Simulation summary

Within RPBE on r²SCAN geometries, one impact of a neutral 50 eV Ar atom on Si(100)-(2×1), with one F on each dimer atom (incident along the normal, on a line that passes 1.31 Å from Si 2.5 Å below the top and 0.63 Å from Si 3.9 Å below the top, slab at 0 K) (remark: not checked against measurements; one trajectory, not a mean) is found to have a lasting energy change (of the relaxed slab holding the Ar and whatever left it, at rest, over the untouched slab and the free projectile) of 5.74 eV.